DFT results

Re2STe3 [P-3m1] by LDA+SOC => density of states N(E) averaged over approximately EF ± 0.4 eV 0.797 states/eV per atom